{"formula": "Cd3Hg3S2Se4", "sg": "P-3m1", "case": "with the lattice vectors of Cd3Sn3S2Se4", "xc": "PET-OMat-S (machine-learned potential)", "lowest optical-branch frequency at the BZ center (negative for an imaginary mode) [cm⁻¹]": -89.73}
{"formula": "Hf3ZrCN3", "sg": "Pm-3m", "xc": "LDA", "near-Fermi-level density of states (DOS, window half-width ≈ 0.2 eV) [states/eV per atom]": 0.269}
{"formula": "W4GaC2As", "sg": "P-6m2", "xc": "r2SCAN", "heat of formation [eV atom⁻¹]": 0.1}
{"formula": "ScBi2SbSe2Te4", "sg": "Pm", "xc": "rVV10", "electron effective mass [m0]": 0.27}